Task: estimate the HSEsol result for SrIrSi (100) (#129) (6.1 Å film).
Answer: mean density of states in a window of roughly ±0.2 eV centred on EF 0.271 states/eV per atom

Q: What does LDA give for a (10-10) film of Ti3In (about 10 Å thick) (remark: doubtful: the cells may differ in a second way, such as a distortion that only some of them made, so their differences needn't come from the stated change)?
A: The mean density of states in a window of roughly ±0.2 eV centred on EF is 1.456 states/eV per atom.